Calculated properties

the gas-phase dissociative electron attachment e⁻ + Hf(NMe2)3(SMe) → Hf(NMe2)2(SMe) + NMe2⁻ was studied in B2GP-PLYP-D3(BJ)//ωB97X-D3(BJ) (remark: not checked against measurements), where its minimum energy thermochemically required for the reaction at 0 K equals 3.84 eV.

Within PBE0-D3(BJ)//ωB97X-D3(BJ), the gas-phase dissociative electron attachment e⁻ + Ru(CO)3(NCMe) → Ru(CO)2(NCMe)⁻ + CO (NCMe: acetonitrile) (remark: not checked against measurements) is found to have a minimum energy thermochemically required for the reaction at 0 K of 0.23 eV.

Within ωB97M-V//ωB97X-D3(BJ), the gas-phase dissociative electron attachment e⁻ + AsMe2(SiMe3) → AsMe(SiMe3)⁻ + CH3 (remark: not checked against measurements) is found to have a minimum energy thermochemically required for the reaction at 0 K of 1.40 eV.

Within PBE0-D3(BJ)//ωB97X-D3(BJ), the gas-phase dissociative ionization e⁻ + CoCp(NCMe) → CoCp + MeCN⁺ + 2 e⁻ (NCMe: acetonitrile) (remark: not checked against measurements; a ground state's spin is unsure) is found to have a minimum energy thermochemically required for the reaction at 0 K of 13.35 eV.

the dissociative (e,2e) ionization of gas-phase Cr(C2H4)(CO)4 to C2H4⁺ and neutral Cr(CO)4 was studied in PBE0-D3(BJ)//ωB97X-D3(BJ) (remark: not checked against measurements), where its minimum energy thermochemically required for the reaction at 0 K equals 11.69 eV.

the gas-phase dissociative electron attachment e⁻ + SeCl(NHtBu) → Se(NHtBu) + Cl⁻ was studied in B2GP-PLYP-D3(BJ)//ωB97X-D3(BJ) (remark: not checked against measurements), where its minimum energy thermochemically required for the reaction at 0 K equals -1.03 eV.

Within PBE0-D3(BJ)//ωB97X-D3(BJ), the gas-phase ion-pair formation e⁻ + AlMe2(NC4H8) → AlMe(NC4H8)⁺ + CH3⁻ + e⁻ (ligand: pyrrolidino) (remark: not checked against measurements) is found to have a minimum energy thermochemically required for the reaction at 0 K of 9.69 eV.

the gas-phase dissociative ionization e⁻ + Ir(iPr-amd)(C2H4) → Ir(C2H4) + iPr-amd⁺ (rearranged) + 2 e⁻ (iPr-amd: N,N'-diisopropylacetamidinato) was studied in B2GP-PLYP-D3(BJ)//ωB97X-D3(BJ) (remark: not checked against measurements), where its minimum energy thermochemically required for the reaction at 0 K equals 9.36 eV.